ωB97M-V/SMD//B3LYP-D4 with no outer waters run on aqueous conversion of [NbO(C2H3O2)(OH)2(H2O)] (distorted octahedral, singlet, ligand bound by 2 carboxyl O) to [NbO(C2H3O2)(OH)2(H2O)2] (octahedral, singlet, ligand bound by 1 carboxyl O), balanced by liquid water; ligand, in any protonation state: acetate (remark: not checked against measurements) finished: ΔG° at 25 °C = 8.2 kJ mol⁻¹
PBE0-D3(BJ)/SMD//B3LYP-D4 with no outer waters run on aqueous conversion of [Zn(H3SiO4)2(H2O)3] (trigonal bipyramidal, singlet, ligand bound by 2 O, protonated at O ×6) to [Zn(H3SiO4)2(H2O)4] (octahedral, singlet, ligand bound by 2 O, protonated at O ×6), balanced by liquid water; ligand, in any protonation state: silicate (remark: not checked against measurements) finished: ΔG° at 25 °C = 9.5 kJ mol⁻¹
PBE0-D3(BJ)/SMD//B3LYP-D4 with no outer waters run on the aqueous conversion of [Mn(C5H7O2)(H2O)4]⁺ (octahedral, sextet, ligand bound by 2 carbonyl O) to [Mn(C5H7O2)(H2O)3]⁺ (trigonal bipyramidal, sextet, ligand bound by 2 carbonyl O), balanced by liquid water; ligand, in any protonation state: acetylacetonate (remark: not checked against measurements) finished: ΔG° at 25 °C = 7.7 kJ mol⁻¹
r²SCAN-D4/SMD//B3LYP-D4 with no outer waters run on aqueous conversion of [Cu(C2H4NO2)(H2O)3]⁺ (square pyramidal, doublet, ligand bound by 1 O on N and 1 carbonyl O, protonated at amide N) to [Cu(C2H4NO2)(H2O)2]⁺ (square planar, doublet, ligand bound by 1 O on N and 1 carbonyl O, protonated at amide N), balanced by liquid water; ligand, in any protonation state: acetohydroxamate (remark: not checked against measurements) finished: ΔG° at 25 °C = 8.4 kJ mol⁻¹